{"formula": "gas-phase dissociative electron attachment e⁻ + Hf(NH2)(NMe2)3 → Hf(NH2)(NMe2)2 + NMe2⁻", "xc": "ωB97M-V//ωB97X-D3(BJ)", "remark": "not checked against measurements", "0 K thermochemical threshold energy [eV]": 3.64}
{"formula": "InGaZnO4 (amorphous)", "case": "O atom (bonded to 1 Ga and 2 Zn; to 1 In, 1 Ga and 2 Zn without the defect; 3.31 Å from the defect) at interstitial H (charge -1; as a hydroxyl; nearest metals In at 2.5 Å, In at 2.5 Å, In at 2.6 Å, Zn at 2.9 Å and Ga at 3.1 Å)", "xc": "LAK on r²SCAN geometries", "remark": "such values missed their lab check; a learned potential made the glass; metals trap two of the electrons, and in HSE06 such forms are almost never as stable as charge +1; includes a lasting rearrangement of the glass", "C_Q(¹⁷O) [MHz]": -3.67}